DFT results

## SrMg2As2 in P-3m1, (11-20) facet, 13.2 Å thin film
HSE06 results
surface formation energy: 0.83 J/m^2

## PtCuAl6 in Pmmm
PBEsol results
density of electronic states g(E) within roughly 0.4 eV on either side of the Fermi level: 0.325 states/eV per atom

## SrCuAs in P-6m2, (11-20) facet, 10.4 Å thin film
r²SCAN+SOC results
ionization potential (IP): 3.35 eV

## MnPd5As in P4/mmm, lead replacing arsenic, 1 out of 4
r2SCAN results
energy of substitution: 1.58 eV

## Ta5Sb4 in I4/m, (001) facet, 3.5 Å thin film
r2SCAN results
density of electronic states g(E) within roughly 0.2 eV on either side of the Fermi level: 0.897 states/eV per atom

## ZnBF5 in C2/c, bismuth replacing zinc, 1 out of 4
LDA results
remark: doubtful: it includes the strain energy of another functional's geometry
energy of substitution: 2.18 eV

## Sc6SnSe5 in C2/m, neutral tin on the selenium site (site 1 of 3), 36-atom cell, chemical potentials of the pure elements
r2SCAN results
formation enthalpy: 2.20 eV

## W3MoCrN5 in P3m1, tantalum replacing molybdenum, 1 out of 4
r2SCAN results
energy of substitution: -1.82 eV

## Ti6SnSb2, (10-10) slab, thickness ≈ 12 Å, indices referred to the ordered cell
r2SCAN results
density of electronic states g(E) within roughly 0.2 eV on either side of the Fermi level: 1.099 states/eV per atom

## ScIn3Al4N8 in C2, C substituting for N (site 1 of 4), 1 in 16
r2SCAN results
length of lattice vector a: 6.654 angstrom
b: 9.191 angstrom
c-axis lattice parameter: 6.658 angstrom
⟨d_NN⟩ (dopant site, 2-fold coordination): 1.968 angstrom
volume change per atom: 0.944 %

## In8P5As2Sb in Amm2
GAM results
formation energy from the elements: -0.05 eV/atom

## Sc5TiAs6 in C2/m, neutral arsenic interstitial, 36-atom cell, chemical potentials of the pure elements
r2SCAN results
formation enthalpy: 4.27 eV

## Mn6Fe3CoGe6 in P312
r2SCAN results
magnetic moment per atom: 1.65 μB per atom

## Rb2K2Mg4BiSb3 in I4mm
r2SCAN results
bulk modulus: 23 GPa

## Hf2Mo3Cr in R-3m
r²SCAN+rVV10 results
density of electronic states g(E) within roughly 0.4 eV on either side of the Fermi level: 0.572 states/eV per atom

## half-Heusler ZrRhSb, lead replacing antimony, Pb doping level: 25%
HSE06 results
remark: doubtful
net spin magnetic moment per cell: 0.250 μ_B
largest local magnetic moment (spin contribution): 0.027 μ_B